{"compound": "Cr4Ni", "space_group": "Fmmm", "method": "DFT (r2SCAN)", "average volume per atom [Å3/atom]": 11.1}